First-principles data

Mn1 Nb1 O6 V1 [Cm, no. 8] / r2SCAN+U / F_vib(50 K) 70 meV per atom / F_vib(100 K) 68 meV per atom / F_vib(200 K) 59 meV per atom / F_vib(298 K) 43 meV per atom / F_vib(600 K) -43 meV per atom / F_vib(1000 K) -212 meV per atom